Calculated properties

Calculations on Rh<sub>3</sub>Ho<sub>5</sub> (P6<sub>3</sub>/mcm, No. 193) with DFT (r2SCAN) yield a principal EFG component V<sub>zz</sub> at the Rh site of -7.60 ×10²¹ V/m² and a rhodium electric field gradient (EFG) asymmetry parameter of 0.10.